Calculated properties

Compound & Symmetry & Case & Functional & Remark & Isotropic ³¹P hyperfine coupling a [MHz] & Axial ³¹P hyperfine coupling b (A∥ = a + 2b) [MHz] \\
\hline
zinc-blende InP & F-43m & Pt on In's site, charge +1, spin 1, about Cs symmetry, nucleus: P with 1 Pt at 2.36 Å and 3 In at 2.60 to 2.61 Å, 2.36 Å from the atom with the most spin & r2SCAN on HSE06 geometries & the ground state is unsure; the isotropic part lacks core polarization & 156 & 30.4 \\
zincblende GaP & F-43m & Ga-site As (As_Ga), charge -1, spin 1/2, about C3v symmetry, nucleus: P with 4 Ga at 2.36 Å, 5.91 Å from the atom with the most spin, mean of 6 alike & HSE06 & the isotropic part lacks core polarization & 21.8 & 1.41 \\